Calculated properties

[r2SCAN] S for Si in the film (site 8, with 4 Ti and 5 Si as neighbours) at a contact of amorphous Ti0.50Si0.50 on Si, wide sample 4: dopant-induced volume change = 5.79 Å3, energy remaining after the dopant is removed = 0.00085 eV, unrecovered volume change after removing the dopant (magnitude) = 0.55 Å3
[r2SCAN] B_i in the a-Ti₀.₅₀Ge₀.₅₀ layer of a contact to Ge (site 1, coordination 3 Ti + 5 Ge, sample 2): dopant-induced volume change = 6.41 Å3, energy remaining after the dopant is removed = 0.00035 eV, unrecovered volume change after removing the dopant (magnitude) = 0.061 Å3